Calculated properties

ZnCd2Se3 [P3m1, No. 156], (11-20) face, 10.5 Å thin film
functional: DFT (PBEsol)
ionization potential: 5.67 eV

MgCs2I4 [I4/mmm, No. 139], (100) face, 11.6 Å thin film
functional: hybrid DFT (HSE06)
ionization potential: 5.75 eV

TeSe2 [C2, No. 5], 2D form, 2 ML
functional: HSE06+D3
ionization potential: 5.75 eV

IrCs3F6 [C2/m, No. 12], (010) face, 9.6 Å thin film
functional: DFT (PBEsol)
ionization potential: 3.58 eV

AlCaSiN3 [P21, No. 4], (100) face, 9.8 Å thin film
functional: N12-SX
ionization potential: 4.21 eV

AuK5Cl4 [C2/m, No. 12], (010) face, 8.9 Å thin film
functional: DFT (r2SCAN)
ionization potential: 5.01 eV

MnSrCs2Br6 [P-3m1, No. 164], (10-10) face, 6.7 Å thin film
functional: WC
ionization potential: 4.86 eV

Ba2SrGe6 [Immm], (100) surface, 4.7 Å film
functional: hybrid DFT (HSE06)
remark: doubtful: this k-mesh is coarse for a metal
ionization potential: 3.05 eV

1T-NiLi2O2, (0001) face, 4.9 Å thin film
functional: WC
ionization potential: 2.35 eV

Al2In2BAs5 [R3m, No. 160], (11-20) face, 6.0 Å thin film
functional: HISS
ionization potential: 5.21 eV

NaRbTeBr6 [P312, No. 149], (11-20) face, 14.7 Å thin film
functional: DFT (r2SCAN)
ionization potential: 6.31 eV

TaSr2N3 [C2/c, No. 15], (001) face, 12.5 Å thin film
functional: hybrid DFT (HSE06)
ionization potential: 4.57 eV

SnTe5 [P2/m, No. 10], (100) face, 5.5 Å thin film
functional: DFT-LDA
ionization potential: 5.78 eV

RbCs2AsF6 [Fm-3m, No. 225], (110) face, 13.3 Å thin film
functional: DFT (r2SCAN)
ionization potential: 5.26 eV

ordered PtS1.5Se0.5, tellurium at the sulfur position (site 1 of 3) in a sheet, 16.7% Te-doped
functional: DFT (r2SCAN)
remark: doubtful
ionization potential: 5.69 eV

HgCd2Te3 [Pmn21, No. 31], (100) face, 9.2 Å thin film
functional: mBEEF
ionization potential: 5.53 eV

ordered Mg0.5Zn0.5Se [Pmc21, No. 26], (010) face, 14.2 Å thin film
functional: r2SCAN+D3(BJ)+SOC
ionization potential: 6.05 eV

Li2O [P42/mnm], (001) surface, 4.6 Å film
functional: hybrid DFT (HSE06)
ionization potential: 5.61 eV

Sn5Ge3O8 [Pmm2], sheet, 1 layer
functional: DFT-LDA
ionization potential: 4.81 eV

beta-As2Te3 [R-3m, No. 166], 2D form, 2 ML
functional: MS2
ionization potential: 4.79 eV

CuHfNS [R-3m], (11-20) surface, 9.0 Å film
functional: DFT (r2SCAN)
ionization potential: 5.17 eV

GaAl3As3Sb [P3m1], (11-20) surface, 10.2 Å film
functional: DFT-LDA
ionization potential: 5.13 eV

KIBr2 [R-3m, No. 166], (10-10) face, 9.1 Å thin film
functional: N12
ionization potential: 5.74 eV

InCu3O2 [Cmce], (110) surface, 11.4 Å film
functional: DFT (r2SCAN)
ionization potential: 4.47 eV